Relaxed structures from a DFT study of an O dangling bond (backed by one Al and one H) near the interface of amorphous Al2O3 on monolayer WSe2

They can include metastable forms and reference structures, such as a clean host or a free molecule. Learned potentials proposed many of the starting structures, and made any amorphous part.

A reaction's end (Al64H8O100Se32W16), relaxed in HSE06+D3(BJ):
220
Lattice="13.1978 0 0 0 11.4296 0 0 0 19.3007" pbc="T T T"
Se 3.867 6.478 1.549
Se 5.52 9.361 1.549
Se 0.558 0.785 1.587
Se 3.866 0.79 1.566
Se 7.178 0.797 1.587
Se 10.466 0.805 1.61
Se 2.209 3.635 1.582
Se 5.523 3.634 1.587
Se 8.812 3.654 1.625
Se 12.097 3.655 1.613
Se 0.545 6.488 1.588
Se 7.177 6.485 1.574
Se 10.462 6.511 1.628
Se 2.205 9.355 1.55
Se 8.824 9.366 1.579
Se 12.103 9.369 1.582
W 0.565 2.695 3.244
W 3.862 2.688 3.234
W 2.223 5.544 3.221
W 5.514 5.548 3.227
W 0.563 8.408 3.22
W 3.866 8.39 3.189
W 7.159 8.401 3.211
W 2.223 11.258 3.215
W 5.515 11.262 3.219
W 8.81 11.262 3.249
W 12.122 11.263 3.25
W 7.165 2.691 3.259
W 10.462 2.704 3.273
W 12.109 5.549 3.272
W 8.808 5.555 3.267
W 10.465 8.419 3.252
Se 2.236 9.34 4.846
Se 0.591 0.784 4.874
Se 3.867 0.778 4.877
Se 7.151 0.776 4.895
Se 10.464 0.78 4.907
Se 2.22 3.649 4.892
Se 5.503 3.648 4.894
Se 8.802 3.648 4.926
Se 12.124 3.643 4.921
Se 0.586 6.507 4.879
Se 3.865 6.503 4.865
Se 7.145 6.516 4.888
Se 10.46 6.521 4.913
Se 5.495 9.346 4.85
Se 8.789 9.344 4.876
Se 12.129 9.36 4.893
H 1.418 7.475 7.04
H 1.784 11.093 7.066
H 9.561 6.205 7.406
O 12.367 0.616 7.678
H 7.444 8.56 7.714
O 9.711 10.291 7.735
O 6.967 9.397 7.808
O 1.528 10.547 7.813
Al 10.636 0.421 7.957
O 1.412 2.226 7.96
O 9.47 5.433 7.961
O 1.343 7.589 7.996
O 4.238 7.529 8.122
O 9.135 1.165 8.234
O 6.892 6.153 8.175
O 6.657 0.504 8.329
O 12.162 8.991 8.324
O 4.314 1.966 8.418
O 11.685 3.275 8.366
O 7.092 3.418 8.354
O 12.029 6.039 8.391
Al 8.052 10.919 8.381
Al 12.98 2.199 8.469
Al 5.325 8.963 8.501
Al 13.04 10.572 8.539
O 4.408 4.764 8.557
O 4.253 10.348 8.619
Al 5.397 3.332 8.731
Al 12.886 7.412 8.743
Al 7.959 4.986 8.849
Al 10.927 4.762 8.866
Al 5.385 6.336 8.914
Al 5.097 0.452 8.997
Al 10.587 9.468 9.011
Al 2.647 2.037 9.092
Al 8.283 2.358 9.125
Al 2.752 7.349 9.052
Al 2.479 10.327 9.368
O 9.341 3.72 9.579
O 11.357 11.04 9.604
O 5.924 8.052 9.841
O 2.348 5.895 9.931
O 9.828 8.253 9.916
O 0.732 10.135 10.006
O 2.731 0.512 10.055
O 8.405 10.507 10.111
Al 3.642 4.64 10.23
O 2.892 8.714 10.199
O 13.116 1.778 10.273
O 2.473 3.226 10.415
O 0.136 7.467 10.491
O 5.294 3.41 10.551
O 5.15 0.648 10.735
O 7.773 1.752 10.666
O 7.624 5.048 10.682
O 10.65 5.528 10.698
O 4.959 5.938 10.667
Al 11.929 0.659 11.027
Al 8.563 8.998 11.141
Al 1.028 6.022 11.171
Al 9.243 4.447 11.283
O 0.073 4.501 11.306
Al 10.725 7.302 11.302
Al 0.017 9.255 11.377
Al 8.59 0.307 11.46
Al 0.914 2.859 11.468
Al 5.77 7.658 11.511
Al 6.178 1.83 11.587
Al 6.06 4.754 11.617
Al 3.59 0.602 11.682
O 10.308 0.956 11.681
O 11.507 8.921 11.77
O 9.117 7.504 12.004
Al 3.039 8.709 11.983
O 6.927 8.938 12.023
O 10.487 3.481 12.192
Al 11.725 4.772 12.204
O 12.69 10.952 12.203
O 3.706 10.345 12.387
O 1.356 8.904 12.529
O 9.106 10.138 12.487
O 7.104 0.444 12.577
O 1.998 6.184 12.563
O 4.38 7.78 12.626
O 2.003 0.906 12.657
O 6.668 3.304 12.657
O 6.454 6.374 12.657
O 11.7 6.527 12.652
O 4.399 1.886 12.796
O 12.837 2.052 12.831
O 1.894 3.397 13.014
O 4.554 4.771 13.016
O 8.778 5.136 13.108
Al 10.827 10.046 13.108
Al 8.112 6.768 13.152
Al 10.596 1.946 13.267
Al 0.421 0.494 13.455
Al 7.352 9.677 13.61
O 8.792 2.22 13.769
Al 2.597 5.044 13.756
Al 4.973 6.447 13.799
Al 2.858 1.96 13.903
Al 5.286 3.249 13.908
O 12.206 4.373 13.887
Al 8.087 3.825 14.022
O 10.866 0.145 14.067
Al 0.419 3.366 14.12
Al 4 10.379 14.121
Al 7.573 1.026 14.157
Al 11.781 7.128 14.275
O 7.897 8.054 14.344
Al 1.226 8.954 14.272
O 10.968 8.751 14.399
O 5.63 9.969 14.601
O 0.518 10.53 14.674
O 6.591 4.349 14.849
O 2.925 9.108 14.822
O 7.968 10.875 14.786
O 3.446 0.465 14.876
O 6.204 1.839 14.926
O 3.741 3.223 14.938
O 3.542 6.131 14.86
O 0.208 7.65 14.902
O 1.018 1.911 15.016
O 11.077 2.375 15.02
O 1.297 4.722 14.976
Al 11.15 4.161 15.305
O 10.969 6.033 15.409
O 5.819 6.987 15.426
O 9.292 4.173 15.749
Al 10.709 0.7 15.775
Al 7.546 7.685 16.068
Al 10.57 8.993 16.142
O 8.972 1.24 16.332
Al 4.407 6.432 16.349
Al 5.819 10.176 16.377
O 12.504 3.976 16.548
Al 6.651 4.732 16.546
O 9.387 7.795 16.549
Al 0.226 10.481 16.5
Al 8.276 10.951 16.53
Al 3.318 0.492 16.634
O 12.322 0.461 16.576
Al 9.615 6.036 16.648
Al 3.075 8.959 16.644
O 9.974 10.54 16.571
Al 0.469 1.609 16.74
Al 6.105 1.792 16.688
Al 3.698 3.535 16.691
Al 0.921 4.861 16.671
Al 0.207 7.797 16.725
O 7.773 6.031 16.845
O 7.209 9.253 16.823
O 1.378 9.115 16.932
O 12.178 9.058 16.868
Al 8.929 2.854 16.96
O 4.92 4.828 16.995
O 4.142 10.362 16.953
O 6.631 0.184 17.066
O 1.639 0.295 17.058
O 4.357 1.894 17.151
O 7.145 3.136 17.241
H 12.348 3.484 17.386
O 2.192 3.898 17.367
O 0.46 6.314 17.446
O 3.779 7.614 17.361
O 10.432 5.525 18.094
H 11.362 5.764 18.132
O 10.083 2.904 18.205
O 0.171 2.389 18.261
H 10.316 3.82 18.433
H 0.938 2.891 18.555
